DFT results

Within r²SCAN molecular dynamics, one impact of a neutral 25 eV Ar atom on free sheet of graphene (incident along the normal, on a line that passes 0.76 Å from C at the top and 0.86 Å from C at the top, slab at 0 K, depths below the host's highest atom, negative above it) (remark: one trajectory, not a mean) is found to have an instantaneous projectile kinetic energy (t = 1.2 fs) of 25.03 eV, an instantaneous projectile kinetic energy (t = 7.1 fs) of 24.71 eV, an instantaneous projectile kinetic energy (t = 13.1 fs) of 22.12 eV, an instantaneous projectile kinetic energy (t = 20 fs) of 12.30 eV, an instantaneous projectile kinetic energy (t = 23.6 fs) of 6.70 eV and an instantaneous projectile kinetic energy (t = 46.2 fs) of 0.53 eV. Within r²SCAN molecular dynamics, one impact of a neutral 25 eV Ar atom on amorphous HfO2 bearing 6.7 surface OH per nm² (0° off-normal, 0 K slab, initial line of flight 1.81 Å from H (z = 0.8 Å) and 1.95 Å from O (z = 1.2 Å), depth z positive into the slab from the outermost host atom) (remark: the total energy wasn't well conserved; one trajectory, not a mean; a learned potential made the glass) is found to have an instantaneous projectile kinetic energy (t = 176.4 fs) of 10.94 eV. Within r²SCAN molecular dynamics, one impact of a neutral 25 eV Ar atom on reconstructed amorphous Al2O3 with F (at normal incidence onto a 0 K slab, aimed 0.1 Å from the highest Al, flight line 0.84 Å from F (1.3 Å above the top) and 0.10 Å from Al (at the top), depth below the top host atom, heights above it negative) (remark: one trajectory, not a mean; a learned potential made the glass) is found to have an instantaneous projectile kinetic energy (t = 1.2 fs) of 25.02 eV, an instantaneous projectile kinetic energy (t = 7.1 fs) of 24.87 eV, an instantaneous projectile kinetic energy (t = 13 fs) of 23.35 eV, an instantaneous projectile kinetic energy (t = 20.4 fs) of 14.85 eV, an instantaneous projectile kinetic energy (t = 29.5 fs) of 9.28 eV and an instantaneous projectile kinetic energy (t = 41.2 fs) of 3.07 eV.